Calculated properties

compound; space group; system; theory; result
tetragonal MgFe₂As₂; P4̄m2, no. 115; double counting: fixed, bands: r2scan, kelvin: 600; r²SCAN+DMFT at 600 K with a fixed double counting, paramagnetic, with an assumed rate for phonons; dc resistivity ρ at T = 600 K (DMFT) 356 μΩ cm
FeZn3; P63/mmc; double counting: fixed, bands: r2scan, kelvin: 600; r²SCAN+DMFT at 600 K with a fixed double counting, paramagnetic, with an assumed rate for phonons; dc resistivity ρ at T = 600 K (DMFT) 116 μΩ cm
TiFe3; Fm-3m; double counting: fixed, bands: r2scan, kelvin: 600; r²SCAN+DMFT at 600 K with a fixed double counting, paramagnetic, with an assumed rate for phonons; "dc resistivity ρ at T = 600 K (DMFT) 101 μΩ cm; Seebeck coefficient S of the paramagnetic phase at T = 600 K from DMFT 2 μV/K"
L10 CoPt; P4/mmm; double counting: fixed, bands: r2scan, kelvin: 600; r²SCAN+DMFT at 600 K with a fixed double counting, paramagnetic, with an assumed rate for phonons; dc resistivity ρ at T = 600 K (DMFT) 31 μΩ cm
cubic Ho₃MnNi₄Sb₄; P4̄3m, no. 215; double counting: fixed, bands: r2scan, kelvin: 600; r²SCAN+DMFT at 600 K with a fixed double counting, paramagnetic, with an assumed rate for phonons; "dc resistivity ρ at T = 600 K (DMFT) 230 μΩ cm; Seebeck coefficient S at T = 600 K from dynamical mean-field theory 0.0 μV/K"